Simulation summary

- EtCp adsorbed on Ru(0001): rev-vdW-DF2 adsorbate net charge from Bader charge analysis -0.31 e, work function shift on adsorption at 1 adsorbate per 1.02 nm² -1.18 eV, highest harmonic vibrational frequency of the adsorbate 3097 cm-1
- reaction Rh(acac)* + H* → Rh* + Hacac* on Rh(111), Hacac: acetylacetone (enol), acac: acetylacetonate: harmonic transition-state theory on optB88-vdW//rev-vdW-DF2 (remark: the same calculation in rev-vdW-DF2 missed its lab check on barriers; the saddle is only one stage's, and another may be higher; DFT didn't follow the whole path) log10(kf/s⁻¹) at 200 °C, per site at unit coverages 1.1, log10(kf/s⁻¹) at 300 °C, per site at unit coverages 3.1, log10(kf/s⁻¹) at 400 °C, per site at unit coverages 4.6, 300 °C reverse rate constant per site at unit coverages, log10(k/s⁻¹) 8.5